[r2SCAN+rVV10] Rb3MgCl5 (I4/mcm): calculated bandgap energy = 5.15 eV
[r2SCAN+rVV10] I-AuBr: crystallographic density D_x = 8.34 g/cc [experiment: AuBr (phase not stated): density = 7.9 g/cm³]